- Ga4B2N4AsP (space group Cm): hybrid DFT (HSE06) average distance between P and its 2 nearest neighbours 1.985 Å, average distance between As and its 2 nearest neighbours 2.062 Å
- Ba3In2As2P2 (space group C2): DFT (r2SCAN) average distance between P and its 2 nearest neighbours 2.614 Å, average distance between As and its 2 nearest neighbours 2.693 Å